Computed values

the orthorhombic HfTa<sub>2</sub>B<sub>4</sub> (107) surface (Immm) was studied in r2SCAN meta-GGA, where its surface energy equals 3.68 J/m².
the tetragonal Th<sub>4</sub>Pd<sub>15</sub>Tl (115) surface (P4/mmm) (slab: large) was studied in r2SCAN meta-GGA, where its adsorption energy of H by r2SCAN equals -0.734 eV.
P on O's site in Zn2Mo3O8 (P63mc) was studied in the study of a defect (r2SCAN, along one configuration coordinate), where its width of the defect's emission band at half its height, at 300 K equals 0.44 eV and its defect's Huang-Rhys factor equals 8.9.
Within r2SCAN meta-GGA, the orthorhombic Ta<sub>2</sub>Ni<sub>5</sub> (010) surface (Ibam) (no spin) is found to have a work function of 4.70 eV.